compound; symmetry; functional; result
VMo3O6; R32; r2SCAN+U; formation energy -2.1 eV/atom
cubic NaLiPb2F6; Fm-3m, No. 225; DD-r2SCANH with spin-orbit coupling; calculated band gap 6.1 eV
rhombohedral Ba4P2Te; R-3m, No. 166; r2SCAN+rVV10; formation energy -1.5 eV/atom
rhombohedral ZnFe3O6; R3, No. 146; r2SCAN+U; "density 5.44 g/cm³; energy above competing phases 73 meV/atom"
triclinic Li2NiF4; P1, No. 1; r2SCAN; magnetic moment 0.2 μB/atom
CsCuHfSe2S; Cmcm; r2SCAN; bulk modulus 41 GPa
monoclinic (H3O)2Sr(SO4)2; C2, No. 5; r2SCAN+rVV10; formation energy -1.6 eV/atom
monoclinic Mn2V4O13; C2/m, No. 12; r2SCAN+U+rVV10; volume 12 Å³/atom